Computed values

| crystal | case | method | remark | result |
|---|---|---|---|---|
| amorphous SiO2 with 4.1 OH per nm² | reaction O-H* + MoF6 → O-MoF5* + HF at a full inhibitor layer of trimethoxy(propyl)silane (bound by Si(nPr)(OMe)3 + H* → SiC5H13O2* + CH4O; 2.8 per nm²), 1.45 nm² cell | r2SCAN+rVV10 | not checked against measurements; one patch of a glass that a learned potential made; the slab has a lower form | transition-state energy referenced to the reactants at infinite separation 1.70 eV; transition-state energy relative to the adsorbed state 2.03 eV; reaction energy to the adsorbed products, relative to the separated reactants 1.47 eV; ΔE<sub>rxn</sub> (separated reactants → separated products) 1.16 eV |
| amorphous-phase Si<sub>3</sub>N<sub>4</sub> | reaction Si-N + H2 → Si-H + H-N of one molecule with one Si-N bond, one scissile bond of 1.79 Å selected for a low-lying transition state, with 4 N around the target Si and 3 Si around the leaving N, whose other bonds are at 108° and 123° to it | r2SCAN on r2SCAN+rVV10 geometries | barely checked against measurements; a learned potential made the glass; other bonds change too; probably about 0.2 eV too low, to judge by coupled cluster on molecules | ΔE‡ (relative to the separated gas molecule and glass) 1.61 eV; reaction barrier measured from the molecule's most stable state beside the bond 0.64 eV |